crystal, case, theory, mean silicon-germanium bond length to the surface before the kick [Å], d(O–Si) for the bond to the surface before the kick [Å], "r(Si–O) within the group, before the kick [Å]", net charge of the group from Bader analysis before the impulse [e]
"Si0.5Ge0.5(100)-(2×1) with one H on each dimer atom, then O added at 0.8 per nm²", "recoil ejection of SiO from the surface, whole-group outward normal kick of SiO (shared ligands counted), surface bonds 3 Si-Ge + 1 O-Si, Si depth 2.83 Å below the highest atom, 1.22 nm² cell at 0 K", r²SCAN, 2.39, 1.65, 1.65, -0.48